{"compound": "SrSnF6", "space_group": "R-3", "method": "DFT-PBEsol", "E_f [eV/atom]": -3.05}